{"compound": "LiMg(NH₃)₂(BH₄)₃", "space_group": "P6₃/m", "method": "r²SCAN", "G-modulus [GPa]": 9.2, "tensile modulus [GPa]": 23.5, "Poisson's ratio σ": 0.28, "mass density [g/cm³]": 0.89, "bulk modulus of elasticity [GPa]": 17.6, "universal elastic anisotropy index": 0.24}
{"compound": "Ga2SeS2", "space_group": "I41md", "method": "r2SCAN+rVV10", "G-modulus [GPa]": 22.9, "tensile modulus [GPa]": 55.9, "Poisson's ratio σ": 0.22, "mass density [g/cm³]": 3.86, "bulk modulus of elasticity [GPa]": 32.8, "universal elastic anisotropy index": 0.55}